Computed values

At the PBEsol+U level, Zn$_{2}$SnSiAsP$_{3}$ (P1) (remark: doubtful: it includes the strain energy of another functional's geometry) shows a mixing energy relative to Zn$_{2}$SnSiAs$_{4}$ and Zn$_{2}$SnSiP$_{4}$ in the I$\bar{4}$ structure of 3.201 meV atom⁻¹.